Simulation summary

a-Al2O3 functionalized with OH at 7.2 groups/nm², C atom (bonded to 4 C; one of 2 alike) of intact adsorbed 2,2,6,6-tetramethyl-3,5-heptanedione (enol), adsorption density 0.45 nm⁻² / PBEsol ΔSCF on r²SCAN+rVV10 geometries (remark: its lab check passed, but had no case like this; one small patch, and a learned potential made the glass; the surface is metastable, as it has a lower form) / EB(C 1s) (adsorbate-free surface E_vac = 0, calibrated to one experimental line): 290.85 eV